Computed values

| Formula | Symmetry | System | Method | Result |
|---|---|---|---|---|
| tetragonal Sc2AgGa | P4/mmm, #123 | (1 1 0) face, 11.7 Å thin film | PBEsol | DOS within ~0.2 eV of EF 0.914 states/eV per atom |
| trigonal TaNbW4 | P-3m1, #164 | - | r2SCAN+D3(BJ) | V/N 16 Å³ per atom |